Calculated properties

According to r2SCAN+rVV10, Cu2InGaTe2Se2 in C2 has an effective electron mass at 19° to the a direction of 0.064 m0, an effective electron mass at 19° to the ab-plane normal of 0.074 m0 and an electron effective mass along the b axis of 0.077 m0.